Calculated properties

Pb3Mg2S3Se2 in R3m by DFT (PBE) -> calculated electronic band gap 0.37 eV